Simulation summary

Crystal; Symmetry; Method; Highest spin moment of any atom [μ_B]; Largest single-atom μ_orb (magnitude) [μ_B]
PuCl3; P63/mmc; PBEsol+SOC; 4.697; 2.789